DFT results

amorphous In-Ga-Zn oxide (In:Ga:Zn = 2:1:2), O atom (bonded to 3 In and 1 Ga at 2.00 to 2.40 Å), defect-free, quenched sample 7 | LAK on r2SCAN geometries (remark: such values missed their lab check; a learned potential made the glass) | quadrupole coupling C_Q of ¹⁷O: 2.05 MHz
amorphous indium zinc oxide with an atomic In:Zn ratio of 1:5, O atom (bonded to 4 Zn; 3.76 Å from the defect) at interstitial H (charge -1; as a hydroxyl; nearest metals Zn at 2.4 Å, Zn at 2.4 Å, Zn at 2.4 Å, Zn at 2.6 Å and Zn at 2.7 Å) | LAK on r2SCAN geometries (remark: such values missed their lab check; a learned potential made the glass; metals trap two of the electrons, and in HSE06 such forms are almost never as stable as charge +1; includes a lasting rearrangement of the glass) | quadrupole coupling C_Q of ¹⁷O: -1.53 MHz
hexagonal Co (space group P6_3/mmc), (0001)[2-1-10] shear loading, all other σij = 0 | PBEsol (remark: past the first instability in PBEsol) | shortest Co-Co distance (among the unstrained crystal's neighbours, at the highest stress): 2.36 Å | longest Co-Co distance (among the unstrained crystal's neighbours, at the highest stress): 2.65 Å
amorphous InGaZnO4 loaded with 3.4 nm⁻² HF, starting from the bare surface, recoil ejection of InF from the surface, whole InF group kicked along the outward surface normal, 4 In–O bonds to the surface, group's In atom 1.92 Å below the topmost atom, 1.16 nm² cell, 0 K | r2SCAN molecular dynamics (remark: not checked against measurements; a learned potential made the glass) | outward kinetic energy left to the InF(OH) once it has escaped (estimated after a recoil of 13.99 eV): 0.96 eV | outward kinetic energy left to the InF(OH) once it has escaped (estimated after a recoil of 14.49 eV): 2.03 eV
clean Mo(110) surface, band of the C-H stretch of CH2 bonded to C and three Mo (the higher in wavenumber of 2 such; one mode per cell) at the reacting site after the step Et* → CH2=CH2* + H* (earlier: Et is adsorbed alone), supercell cross-section 1.1 nm² | r2SCAN+rVV10 (remark: such values missed their lab check in r2SCAN+rVV10; the product may have lower forms) | harmonic wavenumber: 3012 cm-1 | anharmonic wavenumber (Morse estimate): 2874 cm-1 | harmonic wavenumber with D in place of H: 2213 cm-1
a-Si4O5N2, reaction Si-O + HBr → Si-Br + H-O of one molecule with one Si-O bond, once the molecule has reacted with one 1.62 Å bond chosen for a low TS, where the attacked Si had bonds to 2 O and 2 N, and the leaving O to 2 Si with a bond angle of 132° | r2SCAN+rVV10 (remark: a learned potential made the glass; the attacked bond doesn't fully break) | distance from the attacked Si to the leaving O: 1.86 Å | distance from the attacked Si to the molecule's Br: 2.35 Å | distance from the molecule's Br to the transferred H: 3.00 Å | distance from the leaving O to the transferred H: 1.02 Å
zinc-blende GaAs (space group F-43m), Ga on As's site next to N on As's site, charge -1, Cs symmetry | PBEsol at r2SCAN's lattice (remark: the cell may be too small) | mean distance from N to 4 Ga neighbours (for the defect's N, 64-site cell, one k-point): 2.060 Å
hexagonal CSi (space group P6_3mc), interstitial Na at the double Shockley stacking fault (6,2) on (0001), 4H polytype, Zhdanov notation read towards the Si face, charge state +1 | r2SCAN (VASP) | Bader charge of Na (on the lowest site near the fault's middle): 0.7 e | shortest Na-C distance (on the lowest site near the fault's middle): 1.986 Å